DFT results

r2SCAN+U+rVV10 predicts that Ni16O17H2 in P-1, No. 2 has an E_form of -1.2 eV per atom.
DFT-r2SCAN gives ZnCu2SiO4 in I-42m, No. 121 an E_form of -1.6 eV per atom.
r2SCAN+rVV10 gives WSc2MgTe6 in P1, No. 1 an E_form of -0.9 eV per atom.
DFT-r2SCAN predicts that InPtY in Pnma, No. 62 has an E_form of -1.1 eV per atom.
DFT-r2SCAN predicts that AlCo3Mn2 in Cmmm, No. 65 has an E_form of -0.2 eV per atom.
r2SCAN+rVV10 predicts that Au5SbS4 in P4/mmm, No. 123 has an E_form of 0.0 eV per atom.
r2SCAN+rVV10 predicts that CoGeS4 in P1 has an E_form of -0.4 eV per atom.
DFT-r2SCAN predicts that Ag3CsF9 in P6/mmm, No. 191 has an E_form of -1.6 eV per atom.
r2SCAN+rVV10 gives CuAg2AsS4 in I-42m, No. 121 an E_form of -0.2 eV per atom.
DFT-r2SCAN gives Sn4Ni5Hf4 in P-43m, No. 215 an E_form of -0.6 eV per atom.
DFT-r2SCAN gives Os2PdO6 in Immm, No. 71 an E_form of -0.9 eV per atom.
r2SCAN+rVV10 gives zirconium tetrafluoride in Cmcm, No. 63 an E_form of -4.0 eV per atom. In the lab, ZrF4 (monoclinic, C2/c) shows a formation enthalpy of -1911.3 kJ/mol (298 K).
DFT-r2SCAN predicts that Zn3GdO4 in P-3m1, No. 164 has an E_form of -1.9 eV per atom.
DFT-r2SCAN gives Ni3Ti3As in Pmm2, No. 25 (no spin) an E_form of -0.6 eV per atom.
r2SCAN+rVV10 predicts that GaAg3I4 in Pmna, No. 53 has an E_form of -0.2 eV per atom.
r2SCAN+rVV10 gives BiY3O6 in P1, No. 1 an E_form of -3.2 eV per atom.
DFT-r2SCAN gives Al3C in P21/m, No. 11 an E_form of 0.0 eV per atom.
r2SCAN+rVV10 gives Hf2PNSe in P-3m1, No. 164 an E_form of -1.5 eV per atom.
DFT-r2SCAN gives MnMo3 in P4/nmm, No. 129 an E_form of 0.1 eV per atom.
r2SCAN+rVV10 predicts that La2ZnNiS5 in Ima2 has an E_form of -1.7 eV per atom.
r2SCAN+rVV10 predicts that SnCdPbCaTe4 in Pmmm, No. 47 has an E_form of -0.8 eV per atom.
r2SCAN+rVV10 gives MoNbZrS5 in P1, No. 1 an E_form of -1.4 eV per atom.
DFT-r2SCAN predicts that SnCrS2 in P2/c, No. 13 has an E_form of -0.7 eV per atom.
PBE0 predicts that silica in I-4m2, No. 119 has an E_form of -2.9 eV per atom. In experiments on SiO2 (quartz, P3121), the formation enthalpy is -217.5 kcal/mol (298 K).